Relaxed structures from a DFT study of Cr on Ga's site at the perfect basal screw dislocation in GaN (P63mc)

They can include metastable forms and reference structures, such as a clean host or a free molecule. Learned potentials proposed many of the starting structures, and made any amorphous part.

The defect in the dipole's cell (CrGa287N288, net moment 3 μB), relaxed in r2SCAN:
576
Lattice="16.6421 -15.5336 1.5917 16.5744 15.5336 -1.592 0 0 12.7345" pbc="T T T"
N 23.268 7.443 -0.699
Ga 10.367 8.074 -0.618
N 12.209 7.445 -0.471
Ga 21.431 8.093 -0.525
N 21.436 10.045 -0.499
Ga 12.213 10.662 -0.479
N 21.43 4.871 -0.423
Ga 12.22 5.495 -0.416
N 17.737 7.458 -0.413
Ga 15.897 8.09 -0.4
N 15.9 10.04 -0.399
Ga 17.738 10.68 -0.397
Ga 21.406 2.917 -0.275
N 15.904 4.864 -0.317
Ga 17.739 5.508 -0.332
N 17.735 12.631 -0.321
Ga 15.896 13.265 -0.293
N 12.204 2.261 -0.186
Ga 15.893 2.914 -0.152
N 17.726 2.274 -0.149
N 15.935 -0.318 0.133
Ga 17.765 0.328 0.106
N 21.457 -0.327 0.205
Ga 12.242 0.316 0.179
N 3.859 2.275 0.211
Ga 29.741 2.91 0.197
N 17.772 -2.902 0.325
Ga 15.933 -2.268 0.298
Ga 23.276 0.303 0.307
N 12.247 -2.919 0.388
Ga 21.468 -2.279 0.428
N 10.431 -0.325 0.376
N 26.003 2.23 0.354
Ga 10.414 -2.269 0.53
N 10.404 -5.5 0.649
Ga 7.609 2.902 0.565
N 7.611 4.851 0.617
Ga 26.047 5.483 0.619
Ga 23.31 -4.862 0.674
N 23.3 -2.913 0.664
Ga 6.7 -4.847 0.933
Ga 24.201 8.085 0.873
N 27.017 -5.511 0.956
N 6.69 -2.893 0.962
Ga 24.213 2.88 0.975
N 24.214 4.834 0.953
Ga 9.443 5.485 0.969
N 9.431 7.437 0.96
Ga 27.029 -2.284 1.082
N 20.5 7.459 1.08
Ga 13.135 8.083 1.129
N 13.139 10.031 1.119
Ga 20.504 10.68 1.11
N 28.862 -2.925 1.215
Ga 4.854 -2.27 1.174
N 27.052 -0.339 1.247
N 9.392 2.246 1.244
N 13.146 4.857 1.2
Ga 20.5 5.509 1.172
N 14.975 7.451 1.192
Ga 18.661 8.095 1.172
N 18.664 10.045 1.185
Ga 14.976 10.674 1.195
Ga 6.644 0.35 1.319
N 18.663 4.871 1.265
Ga 14.981 5.501 1.262
N 14.976 12.623 1.284
Ga 18.658 13.268 1.279
N 4.837 -0.319 1.392
Ga 28.855 0.313 1.426
N 20.471 2.272 1.362
Ga 13.136 2.91 1.396
Ga 18.648 2.921 1.421
N 32.537 -0.318 1.463
Ga 1.148 0.328 1.485
N 14.969 2.269 1.455
N 15 -13.264 1.727
N 18.691 -0.316 1.726
Ga 15.004 0.321 1.707
Ga 20.516 0.337 1.741
Ga 18.678 -12.612 1.755
N 13.179 -0.324 1.785
N 28.811 2.26 1.78
Ga 4.793 2.926 1.843
N 18.696 -10.661 1.914
Ga 15.013 -10.032 1.921
N 15.011 -2.909 1.906
Ga 18.695 -2.266 1.91
Ga 26.981 2.902 1.943
N 13.177 -10.676 1.985
Ga 20.533 -10.021 2.003
N 15.008 -8.081 1.993
Ga 18.694 -7.438 2.012
N 18.698 -5.488 2.003
Ga 15.01 -4.859 1.993
N 20.532 -2.903 2.021
Ga 13.172 -2.273 1.953
Ga 9.446 0.318 1.959
N 6.588 2.241 2.029
N 20.533 -8.073 2.102
Ga 13.167 -7.449 2.059
N 13.172 -5.5 2.073
Ga 20.539 -4.855 2.08
N 24.302 -0.326 2.061
N 9.462 -8.096 2.228
N 9.464 -2.906 2.163
N 26.992 4.847 2.172
Ga 6.662 5.488 2.199
Ga 24.236 -7.454 2.312
N 24.244 -5.501 2.288
Ga 9.472 -4.857 2.254
Ga 24.253 -2.268 2.261
N 7.634 -5.494 2.502
Ga 26.082 -4.867 2.532
Ga 7.641 -2.256 2.544
N 23.269 7.439 2.483
N 26.076 -2.917 2.63
N 10.387 4.848 2.601
Ga 23.27 5.482 2.559
Ga 10.365 8.079 2.565
N 23.197 2.235 2.713
N 12.206 7.447 2.713
Ga 21.432 8.09 2.657
N 21.436 10.043 2.684
Ga 12.21 10.666 2.704
N 3.921 -2.902 2.765
Ga 29.781 -2.275 2.833
N 7.688 -0.313 2.757
Ga 26.058 0.312 2.836
Ga 10.377 2.905 2.834
N 21.428 4.875 2.762
Ga 12.219 5.497 2.768
N 17.737 7.458 2.77
Ga 15.897 8.091 2.784
N 15.9 10.041 2.785
Ga 17.738 10.68 2.786
Ga 21.403 2.924 2.915
N 15.903 4.864 2.866
Ga 17.739 5.508 2.851
N 17.734 12.631 2.863
Ga 15.895 13.266 2.892
N 29.787 -0.326 3.003
Ga 3.901 0.34 3.034
N 12.204 2.261 2.998
N 17.723 2.274 3.035
Ga 15.892 2.914 3.032
N 2.076 -0.316 3.051
Ga 31.609 0.322 3.073
N 17.756 -13.259 3.325
Ga 15.924 -12.619 3.333
N 15.93 -0.318 3.317
Ga 17.759 0.328 3.291
N 21.447 -0.32 3.389
Ga 12.242 0.316 3.362
N 3.859 2.275 3.395
Ga 29.742 2.911 3.38
N 15.936 -10.669 3.5
Ga 17.772 -10.025 3.512
N 17.771 -2.902 3.51
Ga 15.932 -2.268 3.483
Ga 23.25 0.352 3.481
N 26.002 2.244 3.533
N 21.462 -10.657 3.597
Ga 12.25 -10.036 3.6
N 17.771 -8.075 3.597
Ga 15.931 -7.442 3.585
N 15.934 -5.492 3.587
Ga 17.774 -4.853 3.586
N 12.247 -2.919 3.572
Ga 21.465 -2.271 3.613
N 10.431 -0.325 3.559
N 12.239 -8.085 3.657
Ga 21.465 -7.441 3.708
N 21.47 -5.489 3.689
Ga 12.245 -4.866 3.67
Ga 10.414 -2.269 3.713
Ga 7.609 2.903 3.749
Ga 10.398 -7.452 3.805
N 10.404 -5.5 3.832
N 23.3 -2.895 3.841
N 7.612 4.852 3.8
Ga 26.05 5.492 3.802
N 23.301 -8.092 3.882
Ga 23.31 -4.85 3.856
N 27.013 -5.504 4.138
Ga 6.701 -4.848 4.116
N 6.691 -2.893 4.145
N 24.219 4.855 4.142
N 9.429 7.442 4.143
Ga 24.201 8.086 4.054
Ga 24.215 2.906 4.177
Ga 9.442 5.489 4.153
Ga 27.021 -2.272 4.261
N 20.499 7.463 4.263
Ga 13.133 8.085 4.312
N 13.136 10.034 4.302
Ga 20.504 10.68 4.292
N 28.854 -2.921 4.397
Ga 4.854 -2.27 4.357
N 27.036 -0.327 4.42
N 9.392 2.246 4.428
N 13.146 4.858 4.383
N 18.661 4.874 4.448
Ga 14.98 5.502 4.445
Ga 20.498 5.514 4.355
N 14.974 7.453 4.376
Ga 18.66 8.096 4.355
N 18.664 10.046 4.368
Ga 14.974 10.675 4.379
Ga 6.644 0.35 4.502
N 20.464 2.276 4.547
N 14.971 12.625 4.467
Ga 18.658 13.268 4.462
N 4.838 -0.319 4.575
N 32.534 -0.318 4.649
Ga 28.846 0.316 4.606
N 14.967 2.27 4.639
Ga 13.135 2.911 4.58
Ga 18.643 2.923 4.605
Ga 1.146 0.328 4.669
N 15.001 -13.263 4.911
Ga 18.678 -12.611 4.939
N 18.686 -0.315 4.91
Ga 15.002 0.321 4.892
Ga 20.508 0.343 4.928
N 13.178 -0.324 4.969
N 28.81 2.262 4.962
Ga 4.793 2.927 5.027
N 18.696 -10.661 5.098
Ga 15.014 -10.031 5.105
N 15.011 -2.909 5.091
Ga 13.172 -2.273 5.137
Ga 18.694 -2.265 5.095
Ga 9.446 0.318 5.143
Ga 26.983 2.909 5.123
N 13.178 -10.675 5.168
Ga 20.533 -10.019 5.187
N 15.008 -8.081 5.177
Ga 13.168 -7.448 5.242
Ga 18.695 -7.437 5.196
N 18.699 -5.487 5.187
Ga 15.01 -4.858 5.177
N 20.532 -2.899 5.206
N 24.293 -0.311 5.241
N 6.589 2.242 5.212
N 20.534 -8.07 5.286
N 13.172 -5.499 5.257
Ga 20.54 -4.851 5.265
N 9.464 -2.906 5.347
N 9.464 -8.089 5.411
Ga 9.473 -4.856 5.437
Ga 24.248 -2.253 5.444
N 26.994 4.853 5.354
Ga 6.662 5.49 5.381
Ga 24.235 -7.447 5.496
N 24.241 -5.491 5.471
N 7.634 -5.492 5.684
Ga 26.08 -4.859 5.715
Ga 7.641 -2.256 5.727
Ga 23.268 5.498 5.742
N 23.267 7.451 5.666
Ga 10.364 8.084 5.749
N 26.071 -2.909 5.811
N 10.387 4.849 5.784
Ga 21.43 8.095 5.84
N 3.922 -2.901 5.948
N 7.689 -0.313 5.94
N 23.191 2.25 5.887
N 21.426 4.884 5.945
N 12.205 7.449 5.896
N 21.435 10.047 5.867
Ga 12.207 10.669 5.888
Ga 29.774 -2.273 6.016
Ga 26.045 0.325 6.012
Ga 10.377 2.905 6.017
N 15.902 4.865 6.05
Ga 12.218 5.499 5.951
Ga 17.737 5.51 6.034
N 17.736 7.46 5.954
Ga 15.896 8.092 5.967
N 15.899 10.042 5.968
Ga 17.738 10.681 5.969
N 17.734 12.632 6.046
Ga 21.398 2.933 6.095
Ga 15.895 13.266 6.074
N 2.077 -0.315 6.234
N 29.774 -0.324 6.187
Ga 3.901 0.34 6.217
N 12.204 2.261 6.182
N 17.72 2.275 6.219
Ga 15.89 2.915 6.215
Ga 31.602 0.321 6.257
N 17.755 -13.259 6.508
Ga 15.924 -12.619 6.518
N 15.93 -0.318 6.502
Ga 12.242 0.316 6.546
Ga 17.759 0.33 6.477
N 21.444 -0.312 6.568
N 3.859 2.275 6.578
Ga 29.739 2.91 6.564
N 15.936 -10.669 6.684
Ga 17.772 -10.024 6.696
N 17.772 -2.901 6.696
Ga 15.932 -2.267 6.667
N 10.431 -0.325 6.743
Ga 23.24 0.373 6.668
N 25.995 2.255 6.709
N 21.462 -10.657 6.78
Ga 12.252 -10.034 6.783
N 12.24 -8.083 6.841
N 17.771 -8.074 6.781
Ga 15.931 -7.442 6.769
N 15.935 -5.492 6.771
Ga 17.774 -4.851 6.77
N 12.247 -2.918 6.756
Ga 21.465 -2.261 6.798
Ga 21.466 -7.437 6.893
N 21.472 -5.482 6.874
Ga 12.245 -4.865 6.854
Ga 10.414 -2.269 6.897
Ga 7.609 2.903 6.932
Ga 10.4 -7.448 6.989
N 10.405 -5.497 7.016
Ga 23.311 -4.838 7.042
N 23.303 -2.878 7.031
N 7.612 4.852 6.983
Ga 26.052 5.497 6.984
N 23.301 -8.09 7.065
Ga 24.202 8.09 7.238
N 27.01 -5.498 7.321
Ga 6.701 -4.847 7.299
N 6.691 -2.892 7.329
Ga 24.204 2.928 7.347
N 24.22 4.873 7.32
Ga 9.442 5.488 7.335
N 9.429 7.44 7.325
Ga 27.011 -2.271 7.445
N 20.498 7.467 7.447
Ga 4.854 -2.27 7.54
Ga 20.495 5.519 7.537
Ga 13.134 8.086 7.494
Ga 18.659 8.098 7.539
N 13.138 10.034 7.483
Ga 20.504 10.681 7.476
N 28.847 -2.916 7.582
N 27.009 -0.323 7.607
N 9.392 2.247 7.611
N 13.146 4.858 7.566
N 18.66 4.876 7.631
Ga 14.98 5.503 7.629
N 14.974 7.453 7.559
N 18.663 10.048 7.552
Ga 14.975 10.675 7.561
N 14.974 12.625 7.649
Ga 18.658 13.268 7.645
Ga 6.644 0.35 7.686
N 20.46 2.28 7.725
N 4.838 -0.319 7.759
N 32.535 -0.318 7.828
Ga 28.834 0.315 7.792
N 14.967 2.27 7.823
Ga 13.134 2.911 7.764
Ga 18.64 2.924 7.787
Ga 1.147 0.329 7.851
N 14.998 -13.264 8.095
Ga 18.678 -12.611 8.122
N 18.691 -0.312 8.095
Ga 15.002 0.322 8.076
Ga 20.519 0.346 8.116
N 28.803 2.26 8.146
N 13.178 -0.323 8.153
Ga 4.793 2.926 8.21
N 18.696 -10.661 8.282
Ga 15.013 -10.031 8.289
N 15.01 -2.909 8.275
Ga 13.172 -2.272 8.321
Ga 18.698 -2.261 8.28
Ga 9.446 0.318 8.326
Ga 26.975 2.905 8.301
N 13.177 -10.675 8.352
Ga 20.533 -10.02 8.37
N 15.008 -8.081 8.361
Ga 13.168 -7.447 8.426
Ga 18.695 -7.436 8.379
N 13.172 -5.499 8.441
N 18.701 -5.485 8.37
Ga 15.01 -4.858 8.361
N 20.537 -2.891 8.394
N 6.589 2.242 8.395
N 20.534 -8.071 8.468
Ga 20.542 -4.845 8.45
N 9.464 -2.905 8.53
N 24.237 -0.268 8.476
N 26.99 4.849 8.538
N 9.466 -8.085 8.594
Ga 9.473 -4.855 8.621
Ga 6.662 5.488 8.565
Ga 24.235 -7.448 8.678
N 24.242 -5.494 8.651
Ga 24.231 -2.232 8.651
N 7.635 -5.49 8.869
Ga 26.075 -4.852 8.9
Ga 7.641 -2.256 8.911
Ga 23.265 5.501 8.922
N 23.267 7.452 8.851
Ga 10.366 8.079 8.929
N 26.061 -2.897 8.999
N 23.195 2.277 9.018
N 10.387 4.848 8.967
Ga 21.429 8.095 9.026
N 3.921 -2.9 9.132
N 7.688 -0.313 9.124
N 21.424 4.89 9.127
Ga 12.219 5.497 9.134
N 12.207 7.447 9.079
N 17.737 7.46 9.138
N 21.435 10.047 9.051
Ga 12.211 10.666 9.07
Ga 29.778 -2.273 9.197
Ga 26.052 0.314 9.223
Ga 10.377 2.905 9.201
N 15.903 4.865 9.233
Ga 17.738 5.51 9.219
Ga 15.897 8.091 9.151
N 15.9 10.041 9.151
Ga 17.738 10.681 9.153
N 17.734 12.632 9.229
Ga 21.398 2.94 9.263
Ga 15.895 13.266 9.257
N 2.076 -0.315 9.417
N 29.781 -0.323 9.362
Ga 3.901 0.339 9.4
Ga 31.606 0.322 9.437
N 12.204 2.261 9.365
N 17.722 2.276 9.404
Ga 15.891 2.915 9.4
N 17.755 -13.259 9.691
Ga 15.923 -12.618 9.701
N 15.932 -0.317 9.686
N 21.491 -0.289 9.74
Ga 12.242 0.316 9.73
Ga 17.761 0.33 9.658
Ga 29.737 2.91 9.747
N 3.859 2.275 9.762
N 15.936 -10.669 9.867
Ga 17.772 -10.024 9.879
N 12.247 -2.918 9.939
N 17.771 -2.901 9.878
Ga 15.933 -2.267 9.85
N 10.431 -0.325 9.927
N 25.994 2.246 9.902
N 21.462 -10.657 9.963
Ga 12.25 -10.036 9.967
N 12.239 -8.085 10.025
N 17.771 -8.074 9.963
Ga 15.931 -7.442 9.953
N 15.935 -5.492 9.955
Ga 12.245 -4.865 10.038
Ga 17.774 -4.851 9.953
Ga 21.481 -2.246 9.982
Cr 23.306 0.466 9.955
Ga 21.465 -7.442 10.075
N 21.47 -5.491 10.056
Ga 10.414 -2.269 10.081
Ga 7.609 2.902 10.116
N 23.301 -8.092 10.247
Ga 10.399 -7.448 10.173
N 10.405 -5.497 10.2
Ga 23.309 -4.852 10.223
N 23.302 -2.902 10.22
N 7.612 4.851 10.167
Ga 26.054 5.493 10.169
Ga 24.201 8.087 10.424
N 27.015 -5.504 10.497
Ga 6.7 -4.847 10.483
N 6.69 -2.892 10.513
Ga 24.216 2.932 10.509
N 24.215 4.865 10.504
Ga 9.443 5.487 10.519
N 9.432 7.439 10.508
Ga 27.024 -2.275 10.631
N 20.5 7.464 10.633
Ga 4.854 -2.27 10.724
N 13.146 4.857 10.749
Ga 20.498 5.515 10.725
N 14.975 7.452 10.743
Ga 13.134 8.083 10.678
Ga 18.66 8.096 10.723
N 13.139 10.031 10.667
N 18.663 10.046 10.736
Ga 14.976 10.674 10.746
Ga 20.504 10.681 10.661
N 28.858 -2.921 10.763
N 27.051 -0.33 10.788
N 9.392 2.246 10.795
N 18.663 4.874 10.816
Ga 14.981 5.502 10.813
N 14.977 12.623 10.834
Ga 18.658 13.268 10.83
N 4.837 -0.319 10.943
Ga 6.644 0.35 10.87
N 20.47 2.279 10.907
Ga 13.135 2.91 10.947
N 32.535 -0.318 11.011
Ga 1.147 0.328 11.034
Ga 28.855 0.315 10.975
N 14.968 2.27 11.007
Ga 18.647 2.923 10.971
N 14.997 -13.263 11.277
Ga 18.677 -12.612 11.305
N 13.178 -0.324 11.337
N 18.701 -0.314 11.274
Ga 15.003 0.321 11.259
Ga 20.527 0.341 11.285
N 28.808 2.261 11.33
Ga 4.793 2.926 11.394
N 13.176 -10.676 11.535
N 18.696 -10.662 11.465
Ga 15.012 -10.032 11.472
N 15.007 -8.081 11.544
Ga 15.01 -4.859 11.545
N 15.01 -2.909 11.458
Ga 13.172 -2.273 11.504
Ga 18.699 -2.265 11.46
Ga 9.446 0.318 11.51
Ga 26.977 2.895 11.5
Ga 20.533 -10.022 11.553
Ga 13.167 -7.449 11.61
Ga 18.695 -7.437 11.563
N 13.172 -5.5 11.624
N 18.7 -5.487 11.553
Ga 20.541 -4.851 11.628
N 20.537 -2.897 11.567
N 6.589 2.241 11.579
N 20.533 -8.074 11.651
N 9.464 -2.906 11.714
N 24.359 -0.384 11.658
N 26.989 4.843 11.722
Ga 6.662 5.487 11.749
N 9.464 -8.09 11.779
N 24.246 -5.5 11.836
Ga 9.472 -4.856 11.805
Ga 24.272 -2.294 11.829
Ga 24.236 -7.454 11.861
N 7.634 -5.492 12.053
Ga 26.09 -4.876 12.084
Ga 7.641 -2.256 12.095
Ga 23.267 5.491 12.114
N 26.096 -2.936 12.184
N 23.195 2.196 12.226
N 10.388 4.848 12.151
N 3.921 -2.901 12.316
N 7.688 -0.313 12.308
Ga 29.78 -2.276 12.382
Ga 26.07 0.283 12.405
Ga 10.377 2.905 12.385
N 2.076 -0.315 12.601
N 29.787 -0.326 12.551
Ga 3.901 0.339 12.584
Ga 31.61 0.321 12.623
N 17.755 -13.259 12.875
Ga 15.923 -12.619 12.884
N 15.936 -10.669 13.051
N 21.462 -10.658 13.147
Ga 17.772 -10.025 13.063
N 17.771 -8.075 13.147
Ga 15.931 -7.443 13.136
N 15.935 -5.493 13.138
Ga 17.774 -4.853 13.136
Ga 12.248 -10.038 13.151
N 12.238 -8.087 13.209
N 21.468 -5.492 13.238
Ga 12.244 -4.866 13.221
Ga 21.464 -7.444 13.258
N 23.301 -8.093 13.432
Ga 10.398 -7.452 13.358
